First-principles data

crystal; space group; functional; calculated smallest direct gap [eV]; experimental value
InGa3As4; Pmm2; hybrid DFT (HSE06); 0.975; In0.25Ga0.75As (alloy, F-43m): band gap 1.18 eV (film, strained on GaAs, optical measurement)